formula, system, method, remark, result
As dangling bond (backed by two Ga) with O in place of the As near the interface of Al2O3 on As-terminated GaAs(001), "0.7 Å into the GaAs from interface 1, the upper As-terminated (001) face of GaAs against Al2O3", HSE, one site in one model; this method missed its lab check, isotropic As-75 hyperfine coupling of the atom with the most spin (charge state +1) 88.2 MHz
an In vacancy near the interface of pseudomorphic In0.5Ga0.5As on InP(001), "8.1 Å into the In0.5Ga0.5As from interface 1, at a site bonded to 4 As", HSE, one site in one model; this method missed its lab check, isotropic As-75 hyperfine coupling of the atom with the most spin (charge state -1) 171.4 MHz